Calculated properties

| compound | space group | theory | remark | result |
|---|---|---|---|---|
| trigonal TlScGeBr6 | P312 | r²SCAN+rVV10 | - | splitting of the top two valence bands 0.92 eV |
| tetragonal Lu4PuN5 | I4/mmm | r2SCAN meta-GGA | - | Lu 5d orbital occupancy per atom 1.5; Lu 5d-band center vs. EF (occupied states) -3.27 eV; Lu 4f orbital occupancy per atom 14; Lu 4f-band center vs. EF (occupied states) -4.02 eV; Pu 6d orbital occupancy per atom 1.7; Pu 6d-band center vs. EF (occupied states) -3.40 eV |
| tetragonal CaIrGe | P4/nmm | r2SCAN meta-GGA | - | ρλ figure of merit along the worst transport axis 21.1 ×10⁻¹⁶ Ω m² |
| Cu2Au2Ga | Cmc21 | r2SCAN meta-GGA | - | ρλ figure of merit along the worst transport axis 19.0 ×10⁻¹⁶ Ω m² |
| monoclinic Lu4Po3S4 | C2/m | r²SCAN+rVV10 | - | Lu-site Vzz 8.03 ×10²¹ V/m²; EFG asymmetry parameter η at the Lu site 0.61; absolute value of eQV_zz/h at the lutetium nucleus 678 MHz; position of the highest-frequency peak in the lutetium NQR spectrum 140 MHz |
| BaAu2InBi | I-4m2 | r²SCAN+rVV10 | - | V/N 27 Å³ per atom |
| cubic LaCo3Cr4O12 | Im-3 | r²SCAN+U | - | total magnetic moment per atom 0.0 μB per atom |
| tetragonal Ho2InGe2 | P4/mbm | r2SCAN meta-GGA | - | real part of the dielectric function at 633 nm -1.5; ε2 at 633 nm 28 |
| hexagonal EuCuAs | P63/mmc | r2SCAN meta-GGA | - | ⟨q_Bader⟩(Eu) 1.37 e; ⟨q_Bader⟩(Cu) -0.15 e; ⟨q_Bader⟩(As) -1.21 e |
| Cu3Se2S | Cmcm | HSE06 hybrid DFT | - | calculated energy gap 0.0 eV |
| tetragonal La6AgSn | I4/mmm | r2SCAN meta-GGA | metallic, and in good metals electrons carry most of the heat | B/G 2.35; longitudinal sound velocity 3.00 km/s; transverse acoustic velocity 1.56 km/s; Debye sound velocity vD 1.75 km/s; Debye temperature 163 K; minimum lattice thermal conductivity 0.33 W/(m K) |
| orthorhombic NaO2 (sodium hyperoxide) | Pbca | r2SCAN meta-GGA | - | absolute value of eQV_zz/h at the oxygen nucleus 14.5 MHz; position of the highest-frequency peak in the oxygen NQR spectrum 3.83 MHz |
| tetragonal Na2Ag2TiS4 | I-42m | r²SCAN+rVV10 | elastically unstable | elastic modulus c11 65.0 GPa; elastic modulus c12 28.7 GPa; elastic modulus c13 23.9 GPa; elastic modulus c33 31.5 GPa; elastic modulus c44 -0.7 GPa; elastic modulus c66 19.9 GPa |
| La2ScAlO | P4/mmm | r2SCAN meta-GGA | - | intraband plasma frequency 2.61 eV; root-mean-square Fermi velocity 2.36 ×10⁵ m/s; λ × ρ0 20.8 ×10⁻¹⁶ Ω m²; ωp,min 2.36 eV; maximum plasma energy ħω_p 3.04 eV; ρλ product along the best axis 17.6 ×10⁻¹⁶ Ω m² |
| triclinic Cs2Pd(NO2)2Cl2 | P-1 | r2SCAN meta-GGA | - | E_above_hull 55 meV per atom; cohesive energy (E_coh) 3.67 eV atom⁻¹; theoretical density 3.31 g cm⁻³ |
| PbMnH2Cl8 | C2/m | r²SCAN+U+rVV10 | - | E_above_hull 54 meV per atom; theoretical density 3.29 g cm⁻³; energy of formation including the spin-orbit interaction -0.877 eV atom⁻¹ |
| monoclinic C5H7N3O3 | P21/c | r²SCAN+rVV10 | - | ΔHf -0.2 eV atom⁻¹ |
| monoclinic Mn2ZnGa2 | C2/m | r2SCAN meta-GGA | - | Mn 3d orbital occupancy per atom 5.6; Mn 3d-band center vs. EF (occupied states) -3.19 eV; Zn 3d orbital occupancy per atom 10; Zn 3d-band center vs. EF (occupied states) -7.54 eV; Ga 4s orbital occupancy per atom 1.3; Ga 4s-band center vs. EF (occupied states) -6.60 eV |
| hexagonal MgRh3B2 | P6/mmm | r2SCAN meta-GGA | - | color coordinate L* 77; CIELAB red-green coordinate a* 0.00; b* coordinate in CIELAB colour space 10; CIELAB chroma C* 10 |
| triclinic C30H34P2S2 | P1 | r²SCAN+rVV10 | - | average electron effective mass 17.00 mₑ |
| tetragonal NpRh2Si2 | I4/mmm | r2SCAN meta-GGA | - | V/N 17 Å³ per atom |
| orthorhombic CsAuUTe3 | Cmcm | r²SCAN+rVV10 | - | hole effective mass along [001] 2.6 mₑ; hole eff. mass (a direction) 4.4 mₑ |
| monoclinic SrAgCuSe2 | C2/m | r2SCAN meta-GGA | elastically unstable | elastic modulus c46 0.5 GPa |
| orthorhombic MgNiMnO(PO4)2 | Pnma | r²SCAN+U | - | density-of-states mass of conduction electrons 1.1 mₑ; effective density of states in the conduction band at 300 K 2.9e+19 per cm³; energy offset of the next same-spin conduction band 0.00 eV; energy distance to the bottom of the conduction band of opposite spin 1.53 eV; hole effective mass mp* 12 mₑ; density of states effective mass of holes 6.4 mₑ |
| orthorhombic Ti2NbV2B6 | Cmmm | r2SCAN meta-GGA | - | real part of the dielectric function at 633 nm 3.6; ε2 at 633 nm 22 |
| orthorhombic Fe5Co6Al | Immm | r2SCAN meta-GGA | - | Fe 3d orbital occupancy per atom 6.6; Fe 3d-band center vs. EF (occupied states) -3.49 eV; Co 3d orbital occupancy per atom 7.8; Co 3d-band center vs. EF (occupied states) -2.75 eV; Al 3p orbital occupancy per atom 2.8; Al 3p-band center vs. EF (occupied states) -4.12 eV |
| tetragonal ScCd2Sn | P4/mmm | r2SCAN meta-GGA | - | shortest Cd–Cd distance 3.05 Å; distance between the nearest scandium and tin atoms 3.05 Å |
| Mg3HfNi8 | R3m | r2SCAN meta-GGA | - | real part of the dielectric function at 633 nm -9.0; ε2 at 633 nm 17 |
| rhombohedral MnSnO3 (manganese metastannate) | R-3c | r²SCAN+U | - | O-site Vzz 7.38 ×10²¹ V/m²; EFG asymmetry parameter η at the O site 0.71; absolute value of eQV_zz/h at the oxygen nucleus 4.57 MHz; position of the highest-frequency peak in the oxygen NQR spectrum 1.27 MHz |
| Ba2NdInS5 | Cmc21 | r²SCAN+rVV10 shifted to the HSE06 gap | - | long-wavelength refractive index 2.33; optical permittivity ε_opt 5.45; n(589 nm) 2.47; birefringence Δn at long wavelengths 0.045; birefringence (λ = 589 nm) 0.055; direct absorption onset at α = 1 μm⁻¹ 2.71 eV |
| rhombohedral CaIn2N2 | R-3m | r2SCAN meta-GGA | - | 400–700 nm absorption cross section per volume of a sphere in water in the small-particle limit 12 μm²/μm³; 700–1350 nm absorption cross section per volume of a sphere in water in the small-particle limit 2.8 μm²/μm³ |
| rhombohedral Na6TlF12 | R-3 | r²SCAN+SOC | - | magnetocrystalline anisotropy K -0.0029 MJ/m³; magnetocrystalline anisotropy energy -0.0008 meV per magnetic atom; total spin magnetisation (μ₀M_spin) 0.13 T |